Simulation summary

We ran rev-vdW-DF2 on orthorhombic Ge<sub>2</sub>Se<sub>3</sub>Cl<sub>2</sub> (Amm2) and found that its ρ is 3.91 g cm⁻³.

When rhombohedral Sr<sub>2</sub>Hg<sub>2</sub>Te (R-3m) is calculated with r2SCAN+rVV10, the ρ is 7.30 g cm⁻³, the decomposition energy ΔE<sub>d</sub> (compound minus competing phases) is 94 meV atom⁻¹, the cohesive energy is 2.64 eV atom⁻¹ and the electronic DOS g(E<sub>F</sub>) is 0.38 per eV per atom.

When tetragonal CaRhPdGe<sub>2</sub> (I-4m2) is calculated with r²SCAN, the ρ is 7.21 g cm⁻³, the decomposition energy ΔE<sub>d</sub> (compound minus competing phases) is 31 meV atom⁻¹, the cohesive energy is 4.64 eV atom⁻¹ and the electronic DOS g(E<sub>F</sub>) is 0.53 per eV per atom.

We ran r2SCAN+rVV10 on monoclinic YAu<sub>2</sub>ScO<sub>4</sub> (P2/m) and found that its ρ is 8.22 g cm⁻³, its decomposition energy ΔE<sub>d</sub> (compound minus competing phases) is 86 meV atom⁻¹ and its cohesive energy is 5.89 eV atom⁻¹.

We ran GGA-PBEsol on tetragonal BaNiCuP<sub>2</sub> (I-4m2) and found that its ρ is 5.93 g cm⁻³ and its electronic DOS g(E<sub>F</sub>) is 0.64 per eV per atom.

When tetragonal PtCdIn (I4/mmm) is calculated with GGA-PBE, the ρ is 10.42 g cm⁻³, the decomposition energy ΔE<sub>d</sub> (compound minus competing phases) is 8 meV atom⁻¹, the cohesive energy is 3.25 eV atom⁻¹ and the electronic DOS g(E<sub>F</sub>) is 0.39 per eV per atom.

When cubic Li<sub>3</sub>CuCl<sub>4</sub> (Pm-3m) is calculated with r²SCAN, the ρ is 2.82 g cm⁻³ and the decomposition energy ΔE<sub>d</sub> (compound minus competing phases) is 50 meV atom⁻¹.

Experiment gives MgTe (phase not stated) a cohesive energy of 2.86 eV per atom (heats of formation). Experiment gives MgTe (wurtzite, P63mc) a density of 3.85 g/cm³. We ran r²SCAN on NiAs-type MgTe (P6<sub>3</sub>/mmc) (spin polarization neglected) and found that its ρ is 4.79 g cm⁻³ and its cohesive energy is 2.99 eV atom⁻¹.

When CsTlRe2O8 (R-3) is calculated with r2SCAN+rVV10, the ρ is 5.98 g cm⁻³, the decomposition energy ΔE<sub>d</sub> (compound minus competing phases) is 47 meV atom⁻¹ and the cohesive energy is 5.31 eV atom⁻¹.

When tetragonal CuSiP<sub>2</sub> (I-42d) is calculated with r²SCAN, the ρ is 3.60 g cm⁻³, the decomposition energy ΔE<sub>d</sub> (compound minus competing phases) is 68 meV atom⁻¹, the cohesive energy is 4.01 eV atom⁻¹ and the electronic DOS g(E<sub>F</sub>) is 0.60 per eV per atom.

We ran optB86b-vdW on LaRu2P2 (I4/mmm) and found that its ρ is 7.67 g cm⁻³, its decomposition energy ΔE<sub>d</sub> (compound minus competing phases) is -77 meV atom⁻¹ and its electronic DOS g(E<sub>F</sub>) is 0.52 per eV per atom.

When BaCu2Ga (P63/mmc) is calculated with r²SCAN, the ρ is 6.18 g cm⁻³, the decomposition energy ΔE<sub>d</sub> (compound minus competing phases) is 4 meV atom⁻¹, the cohesive energy is 3.42 eV atom⁻¹ and the electronic DOS g(E<sub>F</sub>) is 0.48 per eV per atom.

When MnBe2 (P63/mmc) is measured, the density is 4.494 g/cm³ (X-ray density). When hexagonal MnBe<sub>2</sub> (P6<sub>3</sub>/mmc) is calculated with r²SCAN, the ρ is 4.32 g cm⁻³, the decomposition energy ΔE<sub>d</sub> (compound minus competing phases) is 8 meV atom⁻¹, the cohesive energy is 3.84 eV atom⁻¹ and the electronic DOS g(E<sub>F</sub>) is 0.14 per eV per atom.

We ran r2SCAN+rVV10 on trigonal K<sub>2</sub>Al<sub>2</sub>As<sub>2</sub>O<sub>7</sub> (P-3m1) and found that its ρ is 3.15 g cm⁻³, its decomposition energy ΔE<sub>d</sub> (compound minus competing phases) is -15 meV atom⁻¹ and its cohesive energy is 5.08 eV atom⁻¹.

We ran r²SCAN on orthorhombic TlSnTeBr (Pmm2) and found that its ρ is 6.07 g cm⁻³, its decomposition energy ΔE<sub>d</sub> (compound minus competing phases) is 95 meV atom⁻¹, its cohesive energy is 2.75 eV atom⁻¹ and its electronic DOS g(E<sub>F</sub>) is 0.01 per eV per atom.

We ran r²SCAN on trigonal Li<sub>3</sub>MgN (P-3m1) and found that its ρ is 1.30 g cm⁻³, its decomposition energy ΔE<sub>d</sub> (compound minus competing phases) is 105 meV atom⁻¹, its cohesive energy is 2.61 eV atom⁻¹ and its electronic DOS g(E<sub>F</sub>) is 0.19 per eV per atom.

We ran r2SCAN+rVV10 on orthorhombic Ba<sub>3</sub>SnN (Pnma) and found that its ρ is 5.41 g cm⁻³, its decomposition energy ΔE<sub>d</sub> (compound minus competing phases) is 55 meV atom⁻¹, its cohesive energy is 3.73 eV atom⁻¹ and its electronic DOS g(E<sub>F</sub>) is 0.23 per eV per atom.

When MgCuP (Pnma) is calculated with r2SCAN+rVV10, the ρ is 4.52 g cm⁻³ and the cohesive energy is 3.68 eV atom⁻¹.

We ran r²SCAN on Mg2PdH2 (I4/mmm) and found that its ρ is 4.43 g cm⁻³, its cohesive energy is 2.71 eV atom⁻¹ and its electronic DOS g(E<sub>F</sub>) is 0.145 per eV per atom.

When triclinic Zr(SCN)<sub>2</sub>Cl<sub>2</sub> (P-1) is calculated with r2SCAN+D4, the ρ is 2.34 g cm⁻³ and the decomposition energy ΔE<sub>d</sub> (compound minus competing phases) is 224 meV atom⁻¹.

We ran r2SCAN+rVV10 on rhombohedral Au<sub>5</sub>Ga<sub>4</sub>Sb<sub>3</sub> (R-3m) and found that its ρ is 10.65 g cm⁻³, its cohesive energy is 3.38 eV atom⁻¹ and its electronic DOS g(E<sub>F</sub>) is 0.345 per eV per atom.

We ran r2SCAN+rVV10 on LiGaPo2 (Pna21) and found that its ρ is 6.32 g cm⁻³ and its cohesive energy is 2.86 eV atom⁻¹.

We ran r²SCAN on tetragonal Li<sub>2</sub>WO<sub>4</sub> (I-42m) and found that its ρ is 4.65 g cm⁻³ and its cohesive energy is 5.57 eV atom⁻¹.

When trigonal Tl<sub>6</sub>ZrSi<sub>2</sub>F<sub>18</sub> (P-31m) is calculated with r²SCAN, the ρ is 6.63 g cm⁻³, the decomposition energy ΔE<sub>d</sub> (compound minus competing phases) is 10 meV atom⁻¹ and the cohesive energy is 4.56 eV atom⁻¹.

When hexagonal NaTaSe<sub>2</sub> (P6<sub>3</sub>/mmc) is calculated with r²SCAN, the ρ is 7.45 g cm⁻³, the decomposition energy ΔE<sub>d</sub> (compound minus competing phases) is -5 meV atom⁻¹ and the cohesive energy is 4.62 eV atom⁻¹.

When PbI2 (P-3m1) is measured, the density is 6160 kg/m³ (hexagonal, 298 K) and the cohesive energy is 2.02 eV per atom (heats of formation). We ran r2SCAN+rVV10 on 2H-PbI<sub>2</sub> (P-3m1) and found that its ρ is 6.03 g cm⁻³, its decomposition energy ΔE<sub>d</sub> (compound minus competing phases) is -732 meV atom⁻¹ and its cohesive energy is 2.74 eV atom⁻¹.

We ran r²SCAN on monoclinic Li<sub>2</sub>NbSbO<sub>6</sub> (C2) and found that its ρ is 4.58 g cm⁻³, its decomposition energy ΔE<sub>d</sub> (compound minus competing phases) is 80 meV atom⁻¹ and its cohesive energy is 5.16 eV atom⁻¹.

Experimentally, BeCl2 (Ibam) has a density of 1.9 g/cm³ (orthorhombic, 298 K). Experimentally, BeCl2 (phase not stated) has a cohesive energy of 1058.1 kJ/mol (298 K, standard enthalpy of atomisation). When α-BeCl<sub>2</sub> is calculated with r2SCAN+rVV10, the ρ is 2.04 g cm⁻³, the decomposition energy ΔE<sub>d</sub> (compound minus competing phases) is 16 meV atom⁻¹ and the cohesive energy is 3.86 eV atom⁻¹.

We ran vdW-DF-cx on orthorhombic Tl<sub>2</sub>AsF<sub>5</sub> (Fmm2) and found that its ρ is 6.16 g cm⁻³ and its decomposition energy ΔE<sub>d</sub> (compound minus competing phases) is 49 meV atom⁻¹.

We ran r²SCAN on rhombohedral LaIn<sub>3</sub>O<sub>6</sub> (R-3) and found that its ρ is 6.20 g cm⁻³, its decomposition energy ΔE<sub>d</sub> (compound minus competing phases) is 80 meV atom⁻¹ and its cohesive energy is 5.06 eV atom⁻¹.

We ran r²SCAN on hexagonal KLi<sub>2</sub>Pd<sub>3</sub> (P6/mmm) and found that its ρ is 5.75 g cm⁻³, its decomposition energy ΔE<sub>d</sub> (compound minus competing phases) is 88 meV atom⁻¹, its cohesive energy is 2.95 eV atom⁻¹ and its electronic DOS g(E<sub>F</sub>) is 0.23 per eV per atom.

We ran r²SCAN on Li5NpO6 (P3112) and found that its ρ is 5.38 g cm⁻³, its decomposition energy ΔE<sub>d</sub> (compound minus competing phases) is -11 meV atom⁻¹ and its cohesive energy is 4.90 eV atom⁻¹.